Calculated properties

According to PET-MAD-S 1.6 (machine-learned potential), trigonal AuCuSn<sub>2</sub>(10-10) [P-3m1] (14.9 Å film) has an E<sub>surf</sub> of 0.8 J m-2.
According to BLYP, trigonal PdPtSbBi(11-20) [P3m1] (8.4 Å film) (remark: doubtful: it includes the strain energy of another functional's geometry) has an E<sub>surf</sub> of 0.3 J m-2.